Calculated properties

Crystal	Symmetry	System	Theory	Remark	Result
4H-SiC	No. 186	chlorine-for-carbon substitution, 4H polytype, charge +3, C3v symmetry, atom: the defect's Cl, with 4 Si as neighbours	HSE06 at r²SCAN's lattice	-	highest single-atom vibrational wavenumber with all other atoms frozen 296 cm^-1
aluminum nitride AlN	-	nitrogen-nitrogen pair (N_{i}–N_{i}), charge +1, C1 symmetry, atom: one of the defect's two N, with 2 N and 2 Al as neighbours	r²SCAN	-	highest single-atom vibrational wavenumber with all other atoms frozen 1075 cm^-1; second-highest vibrational wavenumber from the single-atom partial Hessian (all other atoms frozen) 897 cm^-1; Einstein wavenumber along the softest principal axis (all other atoms fixed) 328 cm^-1
cubic C	No. 227	carbon-arsenic pair (C_{i}–As_{C}), charge -1, Cs symmetry, atom: the defect's C, with 3 C as neighbours	r²SCAN	the defect has a further local mode, which wasn't calculated	highest single-atom vibrational wavenumber with all other atoms frozen 1529 cm^-1; second-highest vibrational wavenumber from the single-atom partial Hessian (all other atoms frozen) 1367 cm^-1; Einstein wavenumber along the softest principal axis (all other atoms fixed) 417 cm^-1
alpha-Al2O3	No. 167	sodium-for-aluminum substitution, charge -2, C3 symmetry, atom: the defect's Na, with 6 O as neighbours	RPBE at r²SCAN's lattice	-	highest single-atom vibrational wavenumber with all other atoms frozen 431 cm^-1